{"formula": "ordered W0.5Mo0.5S2", "sg": "P-6m2", "case": "+4.5% biaxial strain in the (0001) plane", "xc": "GFN1-xTB (tight binding)", "remark": "doubtful: it relaxed to a cell whose proportions differ from the given one's by over 8%", "theoretical smallest valence-to-conduction band gap at the same k-point [eV]": 0.717, "experiment": "unstrained W0.5Mo0.5S2 (alloy, P63/mmc): smallest direct gap = 1.86 eV (300 K, A exciton transition energy, exciton binding not added)"}